Computed values

[DFT-HSE06] α-quartz GeO2 (space group P3121), S on O's site, charge +1, spin 1/2, about C1 symmetry (remark: a lower, rearranged state exists): N↑ − N↓ summed over all Ge atoms = -0.01 electrons, N↑ − N↓ summed over all O atoms = 0.17 electrons, N↑ − N↓ summed over all S atoms = 0.83 electrons